| crystal | symmetry | case | method | remark | result |
|---|---|---|---|---|---|
| Li12PtNi | #10 | - | PBEsol | - | mean density of states in a window of roughly ±0.4 eV centred on EF 0.411 states/eV per atom; mixing energy relative to NiLi6 and PtLi6 in the R-3m structure 0.185 meV/atom |
| Sc2Pd8Zn2In3Ga | Immm | - | r2SCAN | - | mean density of states in a window of roughly ±0.4 eV centred on EF 0.371 states/eV per atom; mixing energy relative to ScPd4ZnGa2 and ScPd4ZnIn2 in the Immm structure 6.412 meV/atom |
| WTaSe4 | #51 | neutral point defect V_Se (next to 2 Ta and 1 W), cell size N_atoms = 24 | HISS | doubtful: the average over energy may be far from the value at the Fermi level itself, and can even change the other way | mean density of states in a window of roughly ±0.4 eV centred on EF 0.112 states/eV per atom |
| L12 PtFe3 | - | point defect Re_Fe, 1 of 24 replaced | HSE12s | doubtful: the run may have ended in a false, metastable or unconverged electronic or spin state | mean density of states in a window of roughly ±0.4 eV centred on EF 0.359 states/eV per atom; degree of spin polarisation around EF -34.51 % |
| Au4Mg4Sr3 | #71 | - | TASK | - | mean density of states in a window of roughly ±0.4 eV centred on EF 0.420 states/eV per atom |
| HfIr2Zn | Fm-3m | - | PBEsol | doubtful | mean density of states in a window of roughly ±0.4 eV centred on EF 0.169 states/eV per atom |
| A15 SnTa3 | - | point defect Zn_Ta, 1 of 24 replaced | HSE06 | - | mean density of states in a window of roughly ±0.4 eV centred on EF 0.610 states/eV per atom |
| TiAgAl2 | I-4m2 | neutral N interstitial, 36-atom cell | r2SCAN | - | mean density of states in a window of roughly ±0.4 eV centred on EF 0.700 states/eV per atom |
| Pt3TiCa2Si4 | #115 | - | HSE06 | - | mean density of states in a window of roughly ±0.4 eV centred on EF 0.363 states/eV per atom |
| ZrPt3S2Se6 | P3m1 | neutral Li interstitial, 36-atom cell | MS1 | - | mean density of states in a window of roughly ±0.4 eV centred on EF 0.256 states/eV per atom |
| Al6CoSi2 | #157 | neutral point defect Al_Si, cell size N_atoms = 27 | vdW-DF2 | - | mean density of states in a window of roughly ±0.4 eV centred on EF 0.258 states/eV per atom |
| GaLaCa2N | #65 | - | SG4 | - | mean density of states in a window of roughly ±0.4 eV centred on EF 0.801 states/eV per atom |